Calculated properties

| Crystal | Space group | System | Theory | Reflectance at 1064 nm [%] | Negative of the ratio of the real to the imaginary part of the permittivity at 1064 nm | Perceptual lightness L* | a* (redness/greenness) | Color coordinate b* | CIELAB chroma |
|---|---|---|---|---|---|---|---|---|---|
| La4Si3 | I-43d | wavelength: 1064, thickness: 10 | r2SCAN | 53 | 0.00 | 73 | -1 | 0.00 | 1 |